Calculated properties

Formula; Symmetry; Case; Method; Remark; Result; experimental value
platinum manganese; Pmma, no. 51; -; DFT (r2SCAN); -; "near-Fermi-level density of states (DOS, window half-width ≈ 0.4 eV) 0.370 states/eV per atom; maximum zone-centre vibrational frequency of the computational cell 230.8 cm^-1; maximum local spin moment 4.158 μB"; MnPt (P4/mmm): ordered moment = 4.3 μB (for Mn, atomically ordered)
B2AsSb; R3m, no. 160; -; DFT (r2SCAN); -; V/N 16.0 A^3/atom; -
ZnAu2Y3; P4/mmm, no. 123; -; PET-MAD-S 1.6 (machine-learned potential); -; lowest optical-branch frequency at the BZ center (negative for an imaginary mode) 47.91 cm^-1; -
Fr2PBr5; I4mm, no. 107; -; LDA+SOC; doubtful: it includes the strain energy of another functional's geometry; formation enthalpy -1.29 eV atom⁻¹; -
La2Ca3; R-3m, no. 166; -; DFT (LDA); -; near-Fermi-level density of states (DOS, window half-width ≈ 0.2 eV) 1.477 states/eV per atom; -
Zn2HgCd2Se5; R3m, no. 160; -; GAM; -; formation enthalpy -0.42 eV atom⁻¹; -
AlIr2Sr2Si; P4mm, no. 99; -; DFT (r2SCAN); -; near-Fermi-level density of states (DOS, window half-width ≈ 0.2 eV) 0.484 states/eV per atom; -
Nb2V3Al; R-3m; -2.4% biaxial strain in the (11-20) plane; r2SCAN+SOC; -; calculated band-gap energy 0.00 eV; -
CdZn3O2S2; C2, no. 5; under biaxial strain of +3% in the (001) plane; hybrid DFT (HSE06); -; V/N 16.9 A^3/atom; -
V3S5Se; Cm, no. 8; -; hybrid DFT (HSE06); -; calculated band-gap energy 0.00 eV; -
In3CoNi2; Cmmm, no. 65; -; hybrid DFT (HSE06); -; calculated band-gap energy 0.00 eV; -
Ga2Al2BP5; R3m; -; HSEsol; -; calculated band-gap energy 1.61 eV; -
L12 InPt3; -; under biaxial strain of +0.8% in the (111) plane; hybrid DFT (HSE06); -; "near-Fermi-level density of states (DOS, window half-width ≈ 0.2 eV) 0.578 states/eV per atom; Fermi-surface average of v_F 4.956 10⁵ m/s; E(ε) − E(0) 2.112 meV atom⁻¹; average in-plane stress (tensile positive) 2.555 GPa"; -
bismuth(III) sulfide; R-3c, no. 167; uniaxially strained by +1.6% along [0001], zero transverse strain; DFT-PBEsol; without LO-TO splitting; maximum zone-center phonon frequency (no LO-TO splitting) 278 cm^-1; -
Pb4Mg3S7; R-3m, no. 166; uniaxially strained by +2.25% along [0001], zero transverse strain; PET-MAD-S 1.6 (machine-learned potential); -; "E(ε) − E(0) 4.178 meV atom⁻¹; σ_uniaxial (tensile > 0) 2.598 GPa"; -
Mo3S2SeTe3; Cm, no. 8; 2 GPa; r2SCAN+D3(BJ); -; calculated band-gap energy 0.67 eV; -
GaCuZr6; Pm-3, no. 200; -; TM; -; V/N 20.0 A^3/atom; -
ZnMgSSe; P-4m2, no. 115; under biaxial strain of +3% in the (001) plane; DFT (r2SCAN); without LO-TO splitting; maximum zone-center phonon frequency (no LO-TO splitting) 363 cm^-1; -
CdHgZn2Te4; I-4; -; DFT (LDA); -; Debye temperature from elastic wave velocities 187.6 K; -
LaNiSb; F-43m; -; PET-OMat-S (machine-learned potential); doubtful; "κ_l,avg (300 K) 1.720 W m⁻¹ K⁻¹; directionally averaged lattice thermal conductivity at room temperature without isotope scattering 1.726 W m⁻¹ K⁻¹"; -
MgMnC2O6; R-3, no. 148; -; DFT (r2SCAN); -; calculated band-gap energy 3.54 eV; -
CdPb4STe4; R-3m, no. 166; under biaxial strain of -1.6% in the (0001) plane; PET-OMAD-S (machine-learned potential); without LO-TO splitting; maximum zone-center phonon frequency (no LO-TO splitting) 182 cm^-1; -
4Hb-tantalum disulfide; -; -; r2SCAN+D3(BJ); -; near-Fermi-level density of states (DOS, window half-width ≈ 0.4 eV) 0.511 states/eV per atom; -
Cd2Al2S2Se3; P-3m1; -; r2SCAN+D3(BJ); without LO-TO splitting; maximum zone-center phonon frequency (no LO-TO splitting) 572 cm^-1; -